First-principles data

crystal; case; functional; remark; result
methylated amorphous SiO2 (a model of SiOCH), with 2.8 Si-CH3 and 1.4 OH per nm², carrying the product of O-H* + RuCp2 → O-Ru(C5H5)* + CpH; H2 adsorbed, 1.45 nm² cell; transition-state theory on rev-vdW-DF2//r²SCAN+rVV10; "not checked against measurements; one patch of a glass that a learned potential made; the slab may have a lower form"; "Arrhenius activation energy for molecular desorption (250 °C) 0.29 eV; log10 of the molecular desorption rate constant in s⁻¹ at 150 °C 11.8; log10 of the molecular desorption rate constant in s⁻¹ at 250 °C 12.5; log10 of the molecular desorption rate constant in s⁻¹ at 350 °C 12.9"
amorphous HfO2 with 6.7 OH per nm²; "(cyclopentadienyl)tris(dimethylamido)hafnium adsorbed on a full inhibitor layer of butylamine (bound by BuNH2 + OH* → C4H10N* + H2O; 4.2 per nm²), less one molecule per cell,, 1.19 nm² cell"; transition-state theory on optB88-vdW//r²SCAN+rVV10; "not checked against measurements; one patch of a glass that a learned potential made; with estimated vibrations"; "Arrhenius activation energy for molecular desorption (250 °C) 0.96 eV; log10 of the molecular desorption rate constant in s⁻¹ at 150 °C 7.6; log10 of the molecular desorption rate constant in s⁻¹ at 250 °C 9.8; log10 of the molecular desorption rate constant in s⁻¹ at 350 °C 11.3"
amorphous Si3N4 film surface with NH2 and NH site densities of 4.3 and 4.3 nm⁻², respectively; "dicarbonyl(methylcyclopentadienyl)(nitrosyl)molybdenum adsorbed on a full inhibitor layer of acetic acid (bound by AcOH + NH2* → C2H3O2* + NH3; 4.3 per nm²), less one molecule per cell,, 1.16 nm² cell"; transition-state theory on r²SCAN+rVV10; "not checked against measurements; one patch of a glass that a learned potential made; the slab has a lower form; with estimated vibrations"; "Arrhenius activation energy for molecular desorption (250 °C) 0.75 eV; log10 A (s⁻¹), molecular desorption, 250 °C 17.9; log10 of the molecular desorption rate constant in s⁻¹ at 150 °C 8.9; log10 of the molecular desorption rate constant in s⁻¹ at 250 °C 10.7; log10 of the molecular desorption rate constant in s⁻¹ at 350 °C 11.8"
clean W(110); "(cyclopentadienyl)tris(dimethylamido)hafnium adsorbed on a full inhibitor layer of C6H6 (bound by C6H6 → C6H5* + ½ H2; 2.7 per nm²), 1.48 nm² cell"; transition-state theory on rev-vdW-DF2//r²SCAN+rVV10; "not checked against measurements; with estimated vibrations"; "Arrhenius activation energy for molecular desorption (250 °C) 0.67 eV; log10 of the molecular desorption rate constant in s⁻¹ at 150 °C 11.1; log10 of the molecular desorption rate constant in s⁻¹ at 250 °C 12.6"
amorphous Al2O3 with 7.2 OH per nm²; butylphosphonic acid adsorbed, 1.11 nm² cell; transition-state theory on HSE06-D3(BJ)//r²SCAN+rVV10; "not checked against measurements; one patch of a glass that a learned potential made; the slab has a lower form"; "Arrhenius activation energy for molecular desorption (250 °C) 2.56 eV; log10 of the molecular desorption rate constant in s⁻¹ at 150 °C -8.4; log10 of the molecular desorption rate constant in s⁻¹ at 250 °C -2.5; log10 of the molecular desorption rate constant in s⁻¹ at 350 °C 1.4; log10 of the molecular desorption rate constant in s⁻¹ at 450 °C 4.3"
clean Ru(0001); "tetrakis(dimethylamido)hafnium adsorbed on a full inhibitor layer of trichloro(propyl)silane (bound by Si(nPr)Cl3 → SiC3H7Cl* + 2 Cl*; 1.3 per nm²), less one molecule per cell,, 1.57 nm² cell"; transition-state theory on rev-vdW-DF2//r²SCAN+rVV10; "not checked against measurements; the inhibitors move aside, over an unknown barrier; with estimated vibrations"; "Arrhenius activation energy for molecular desorption (250 °C) 3.32 eV; log10 of the molecular desorption rate constant in s⁻¹ at 150 °C -16.0; log10 of the molecular desorption rate constant in s⁻¹ at 250 °C -8.5; log10 of the molecular desorption rate constant in s⁻¹ at 350 °C -3.3"
clean Mo(110); "HfCl4 adsorbed on a full inhibitor layer of bis(dimethylamino)dimethylsilane (bound by SiMe2(NMe2)2 → SiC6H17N2* + ½ H2; 2.0 per nm²), less one molecule per cell,, 1.54 nm² cell"; transition-state theory on r²SCAN+rVV10; "not checked against measurements; with estimated vibrations"; "Arrhenius activation energy for molecular desorption (250 °C) 2.87 eV; log10 A (s⁻¹), molecular desorption, 250 °C 17.1; log10 of the molecular desorption rate constant in s⁻¹ at 150 °C -17.1; log10 of the molecular desorption rate constant in s⁻¹ at 250 °C -10.6; log10 of the molecular desorption rate constant in s⁻¹ at 350 °C -6.1"